When Al(CH$_{3}$)$_{3}$Cl(ads) → Al(CH$_{3}$)$_{2}$Cl(ads) + CH$_{3}$(ads) on Ru(0001) is calculated with harmonic transition-state theory on optB88-vdW//rev-vdW-DF2 (remark: the same calculation in rev-vdW-DF2 missed its lab check on barriers; the path may not begin at the reactant's pose; only an estimate, as no saddle converged; further bonds break past the saddle), the log10 of the backward rate constant in s⁻¹ (300 °C, per site at unit coverages) is 3.1.
When ordinary Hf–O bond in the vicinity of the interface of amorphous HfO$_{2}$ on amorphous InGa$_{3}$Zn$_{2}$O$_{8}$ (1.6 Å into the amorphous HfO2 from interface 2, total charge 0, reaction: Hf-O + H2 → Hf-H + H-O) is calculated with r2SCAN (remark: one path at one site in one model; not checked against measurements), the forward barrier is 0.89 eV, the reverse barrier is 0.31 eV and the reaction energy (final less initial state) is 0.59 eV.
When the Ge(C$_{2}$H$_{3}$O$_{2}$)(OH)$_{5}$²⁻ ion in water solution (octahedral, singlet, ligand bound by 1 carboxyl O; ligand, in any protonation state: acetate) is calculated with B3LYP-D4/C-PCM with no outer waters, the bond length from Ge to the ligand's carboxyl O is 2.187 Å, the shortest bond length from Ge to hydroxide is 1.880 Å and the longest bond length from Ge to hydroxide is 1.900 Å.
When polar orthorhombic (Pca21) HfO2 with Sc on 3.12% of the cation sites and F on 1.56% of the anion sites (stress-free, one quasi-random Hf31ScO63F cell, uniform polarization reversal with the polar and spacer layers swapping roles) is calculated with PBEsol (remark: not checked against measurements), the energy of the reversed state relative to the start, with the dopants left in place is 16.4 meV per formula unit and the spontaneous polarization (half the charge switched along c) is 53.3 μC/cm².
When an In atom (with a share of the trapped electrons; neighbours O at 2.10, 2.14, 2.25 and 2.41 Å; nearest metal Ga at 2.60 Å; 4.86 Å from the defect) at interstitial H (charge -1; as a hydroxyl; nearest metals Ga at 2.5 Å, In at 2.5 Å, Ga at 2.6 Å, Ga at 3.0 Å and Ga at 3.0 Å) in In-Ga-Zn oxide (amorphous, 2:3:1 metal atomic ratio) is calculated with HSE06 ΔSCF on r²SCAN geometries (remark: not checked against measurements; a learned potential made the glass; it may ionize in a larger cell; metals trap two of the electrons, and in HSE06 such forms are almost never as stable as charge +1; without the cell's charged background, about 0.2 eV higher per unit of positive charge), the core-level In 3d binding-energy shift (relative to its element's mean in the defect-free film) is -0.64 eV.
We ran r²SCAN ΔSCF on r²SCAN+rVV10 geometries on a C atom (in C6H16NSi; bonded to H, N and 2 C; one of 2 alike) of reacted SiH3(NiPr2) (split into C6H16NSi (on O) and H (on Si)) on dried amorphous SiO2, with strained, exposed Si and 1.4 free OH per nm² (coverage 0.69 per nm²) (remark: not checked against measurements; one small patch, and a learned potential made the glass; the surface is metastable, as it has a lower form; other products may be lower) and found that its core-level C 1s binding-energy shift (relative to C bonded to H, N and 2 C in gaseous SiH3(NiPr2)) is -0.12 eV, its initial-state part of the C 1s shift (relative to C bonded to H, N and 2 C in gaseous SiH3(NiPr2)) is 0.46 eV and its final-state (screening) part of the C 1s shift (relative to C bonded to H, N and 2 C in gaseous SiH3(NiPr2)) is -0.58 eV.
When shear displacement of 1/3[$\bar{1}$2$\bar{1}$0] across the (10$\bar{1}$0) slip plane in Ti (titanium) in #194 (in-plane biaxial strain of +2% (positive = tensile)) is calculated with PBEsol on r²SCAN geometries (remark: not checked against measurements), the unstable stacking fault energy (also relaxed sideways) is 347 mJ/m².
We ran r²SCAN with half a core hole on an O atom (of a hydroxyl; neighbours Ga at 1.93 Å (which has 4 O), Ga at 1.95 Å (5 O); H at 0.978 Å; 0.98 Å from the defect) at interstitial H (charge +1; as a hydroxyl; nearest metals Ga at 2.4 Å, Ga at 2.5 Å, Zn at 2.7 Å, Ga at 3.0 Å and Ga at 3.1 Å) in InGaZnO$_{4}$ (amorphous) (broadened by 1 eV, energy scale aligned to the experimental peak of ZnO) (remark: such values missed their lab check; a learned potential made the glass) and found that its onset of the O K-edge absorption (where the cross-section reaches 0.25 Mb) is 534.73 eV, its centroid of the O K-edge absorption (over 528 to 548 eV) is 539.99 eV and its peak energy of the O K-edge absorption (the only peak) is 538.9 eV.
We ran RPBE + harmonic transition-state theory on rescaled r²SCAN geometries and vibrations on $\mathrm{O_{i}}$ migration in TiN (titanium nitride) in #225 (O$_{2}$ pressure of 1 bar, dilute limit assumed, compound phases excluded) (remark: not checked against measurements) and found that its log10 of the permeability in atoms/(m s) (100 °C) is -28.6, its log10 of the permeability in atoms/(m s) (400 °C) is -7.8 and its log10 of the permeability in atoms/(m s) (800 °C) is 1.8.
We ran HSE06//r²SCAN+rVV10 on the removal of one surface atom as SiCl2(g) on Cl-terminated Si(111) (one Cl per top Si atom) with 10.4 Cl per nm² additionally adsorbed (lateral cell area of 1.15 nm²) (remark: not checked against measurements; a rebuilt layer, which a real surface needn't reach; an upper bound) and found that its removal energy (at the easiest site found, with any ligands taken from the surface) is 3.11 eV.
When the reaction CH3NC* → CH2NC* + H* on Ir(111) is calculated with harmonic transition-state theory on r²SCAN+rVV10//rev-vdW-DF2 (remark: the same calculation in rev-vdW-DF2 missed its lab check on barriers), the log10 of the forward rate constant in s⁻¹ (200 °C) is 4.7, the log10 of the forward rate constant in s⁻¹ (300 °C) is 5.7, the log10 of the forward rate constant in s⁻¹ (400 °C) is 6.4 and the log10 of the backward rate constant in s⁻¹ (300 °C, per site at unit coverages) is 7.0.
We ran PBE0-D3(BJ) on the gas-phase reaction Se(NMe2)2 → SeH(NMe2) + MeN=CH2 (remark: not checked against measurements) and found that its activation enthalpy at 298 K (one step) is 185.0 kJ/mol and its activation entropy at 298 K and 1 bar (one step) is 14 J/(mol K).
We ran rev-vdW-DF2 on an ordered monolayer of the carboxylic acid C5H10O2 (R-COOH → RCOO* + ½ H2, R = butyl) on bare Cu(111) (4.55 molecules per nm², 1 per cell) and found that its number of gauche bonds in the tails is 0 per cell, its mean number of bonds to the surface is 2 per molecule and its mean bond length from the molecule's O to the surface's Cu is 1.99 Å.
When Cl on O's site in amorphous In-Zn oxide (In:Zn = 1:3) (Fermi level at the conduction band minimum, against ½Cl2 and ½O2) is calculated with HSE06 (relaxed in HSE06) (remark: a learned potential made the glass; not checked against measurements; the sites that gave a value needn't be typical; some sites trap no further electrons; some of its traps are shallow in r2SCAN, and may ionise in a larger cell), the standard deviation over sites of the formation energy (charge -1) is 0.81 eV.
When SiIOH(ads) → SiOH(ads) + I(ads) on Si-terminated tetragonal MoSi$_{2}$(112) is calculated with harmonic transition-state theory on r²SCAN+rVV10//rev-vdW-DF2 (remark: the same calculation in rev-vdW-DF2 missed its lab check on barriers), the log10 of the forward rate constant in s⁻¹ (200 °C) is 11.1, the log10 of the forward rate constant in s⁻¹ (300 °C) is 11.4 and the log10 of the forward rate constant in s⁻¹ (400 °C) is 11.5.
We ran r²SCAN on r²SCAN+rVV10 geometries on a free-standing (112) slab of tetragonal (P42/nmc) HfO$_{2}$ with 5 cation layers (hkl relative to a 3.6 Å × 3.6 Å × 5.2 Å cell, unpassivated, symmetry enforced) (remark: not checked against measurements) and found that its energy of the crystal that it was cut from relative to the bulk monoclinic (P21/c) phase is 147.5 meV per cation.
When the reaction Sr-O + H2O → Sr-OH + H-O of one molecule with one Sr-O bond in amorphous phase of SrTiO$_{3}$ (at one 2.63 Å bond picked for a low transition state, with the attacked Sr bonded to 7 O, and the leaving O to 1 Ti and 3 Sr at angles of 90°, 118° and 145° to the bond, at the transition state) is calculated with r²SCAN+rVV10 (remark: a learned potential made the glass; other bonds change too; the attacked bond doesn't fully break), the Bader charge of the attacked Sr is 1.62 e, the Bader charge of the leaving O is -1.31 e, the Bader charge of the molecule's O is -1.35 e and the Bader charge of the transferred H is 0.60 e.
When Sr$_{3}$Ag$_{2}$ in #148 (r2SCAN-optimized geometry) is calculated with HSE06 + Boltzmann transport with a constant mean free path (remark: the same calculation in r2SCAN missed its lab check), the apparent carrier density from the size of the mean Hall coefficient at 295 K is 3.85 ×10²² cm⁻³ and the Hall mobility at 295 K per nm of mean free path is 0.547 cm²/(V s).
We ran DD-r²SCAN on the $\mathrm{Fe_{Si}}$ defect in beta-silicon nitride (total spin moment of 4 μB in the 0 charge state and 5 μB in the -1 charge state) (remark: the spin is unsure; may be a broken-symmetry spin state; such values missed their lab check) and found that its vertical emission energy if radiative (electron capture at charge 0) is 4.84 eV, its vertical photoionization energy (electron release from charge -1) is 6.43 eV, its vertical emission energy if radiative (hole capture at charge -1) is 0.52 eV and its vertical photoionization energy (hole release from charge 0) is 2.11 eV.
When a surface Ni atom (bonded to 4 Si, and to Xe of the adsorbate; 0.1 Å above the adsorbate-free surface's top heavy atom) beside reacted XeF2 (split into Xe (on Ni) and 2 × F (on Si)) on bare NiSi(010), in the setting Pnma, whose b is the shortest axis (coverage 0.89 per nm²) is calculated with RPBE ΔSCF on r²SCAN+rVV10 geometries (remark: its lab check passed, but had no case like this; the thin slab distorts; the surface is metastable, as it has a lower form; its calibration, in a metal, may not carry over; other products may be lower), the core-level Ni 2p3/2 binding energy (from the Fermi level, calibrated to one measured line) is 852.82 eV.
We ran r²SCAN+rVV10 on CO adsorbed on amorphous Si2N2O with 1.7 NH2, 3.4 OH and 3.4 NH per nm² (coverage 0.85 per nm², reacted: CH2NO (with NH2 from the surface, on Si)) (remark: not checked against measurements; one small patch, and a learned potential made the glass; the surface is metastable, as it has a lower form; other products may be lower) and found that its reactive adsorption energy from the gas (negative if exothermic) is -0.39 eV.
When the $\mathrm{P_{In}}$ defect in zinc blende indium arsenide (q = +2, n$_{def}$ = 1 × 10²⁰ cm⁻³, no scattering by free carriers) is calculated with r²SCAN + T-matrix and Boltzmann transport (remark: this method missed its lab check on dopants that give free carriers; the host's gap nearly or wholly closes in this functional), the mean phonon-defect scattering rate from the mass change alone (0.5 THz) is 0.032 ns⁻¹, the mean phonon-defect scattering rate from the mass change alone (1 THz) is 0.69 ns⁻¹, the mean phonon-defect scattering rate from the mass change alone (1.5 THz) is 7.3 ns⁻¹ and the mean phonon-defect scattering rate from the mass change alone (2 THz) is 36 ns⁻¹.
We ran r²SCAN-D4//PBE0-D3(BJ) on the gas-phase reaction TeH(OSiMe3) → Te + SiMe3(OH) (remark: not checked against measurements; spin-orbit coupling is treated only roughly) and found that its reaction enthalpy at 298 K is 46.3 kJ/mol.
We ran ωB97X-D3(BJ) on the TS for the homogeneous vapor-phase exchange of ligands that converts SiH$_{2}$Cl$_{2}$ and Zn(C$_{2}$H$_{5}$)$_{2}$ into SiH$_{2}$ClCH$_{2}$CH$_{3}$ and Zn(C$_{2}$H$_{5}$)Cl (via the spin-singlet route) and found that its magnitude of the imaginary frequency is 191 cm-1, its Si-Zn distance (additional bond between the two reactants) is 2.66 Å, its Si-Zn Mayer bond order (additional bond between the two reactants) is 0.13, its Cl-Zn distance (additional bond between the two reactants) is 2.60 Å, its Cl-Zn Mayer bond order (additional bond between the two reactants) is 0.28 and its total Hirshfeld charge on the first reactant's atoms is -0.11 e.
We ran B2GP-PLYP-D3(BJ)//ωB97X-D3(BJ) on the gas-phase ion-pair formation e⁻ + GaMe(Me-amd) → GaMe⁺ + Me-amd⁻ + e⁻ (Me-amd: N,N'-dimethylacetamidinato) (remark: not checked against measurements) and found that its thermochemical threshold energy at 0 K is 8.44 eV.
We ran ωB97M-V//ωB97X-D3(BJ) on AlH(NH$_{3}$)⁺ formation from gas-phase AlH$_{2}$(NH$_{3}$) (e⁻ + AlH$_{2}$(NH$_{3}$) → AlH(NH$_{3}$)⁺ + H + 2e⁻) (remark: not checked against measurements) and found that its thermochemical threshold energy at 0 K is 8.95 eV.
When an interstitial O2 molecule in amorphous In-Zn oxide (In:Zn = 1:1) is calculated with HSE06 (relaxed in HSE06) (remark: a learned potential made the glass; not checked against measurements, and a related check on crystals missed; the sites that gave a value needn't be typical), the standard deviation over sites beside voids of the transition level (0/-1) is 0.34 eV.
We ran r2SCAN on interstitial H near the SiO$_{2}$/Si(110) interface (5.2 Å into the amorphous SiO2 from interface 2, bonded to 1 O at charge +1, bonded to 1 Si at charge -1, Fermi level at the VBM of Si, against H2 molecules) (remark: one site in one model; a lower state of another sort isn't counted; not checked against measurements) and found that its formation energy (charge 0) is 2.30 eV.
When the reaction Co(CH$_{2}$CHCH$_{2}$)(CO)$_{3}$* + H* → Co(CO)$_{3}$* + CH$_{3}$CHCH$_{2}$* on Si-terminated CoSi$_{2}$(111) is calculated with harmonic transition-state theory on RPBE//rev-vdW-DF2 (remark: the path may rise further; a lower path, on which other bonds change too, may exist; only an estimate, as no saddle converged), the log10 of the backward rate constant in s⁻¹ (300 °C, per site at unit coverages) is -6.0.
When an O vacancy near the interface in HfO$_{2}$/SiO$_{2}$/Si(001) (2.1 Å into the amorphous SiO2 from interface 2, the first interface of SiO2 with HfO2, at a site bonded to 2 Si) is calculated with TASK (remark: one site in one model; one charge is only metastable; includes a wider rearrangement of the stack; the same calculation in HSE06 missed its lab check), the transition level above valence band of Si (+2/0) is -0.30 eV.
When In2O3 (Ia-3) with Ga on 3.12% of the In sites (9.5×10²⁰ cm⁻³) (periodic array of neutral dopants, site beside 6 O, at the undoped r2SCAN lattice, site symmetry -3, no spin-orbit coupling) is calculated with TASK on r²SCAN geometries (remark: not checked against measurements; another form is close in energy, and other methods may prefer it), the dopant scattering potential for electrons (rms matrix element times cell volume, between states 0.62 Å⁻¹ apart and 1.21 eV from the band edge) is 3 eV Å³.
We ran HSE06 on r²SCAN geometries on an O atom (bonded to 4 Ga; 2.91 Å from the defect) at interstitial H (charge +1; as a hydroxyl; nearest metals Ga at 2.3 Å, Ga at 2.6 Å, Ga at 2.7 Å, Ga at 2.8 Å and Ga at 2.9 Å) in Ga$_{2}$O$_{3}$ (amorphous) (remark: such values missed their lab check; a learned potential made the glass; includes a lasting rearrangement of the glass) and found that its quadrupole coupling C_Q of ¹⁷O is 2.04 MHz.